First-principles data

compound	functional	energy from the start [eV]
Si: the Si(001) surface with 1 B, 2 Cl and 3 Si added, structure fb9d25	r²SCAN	-2.74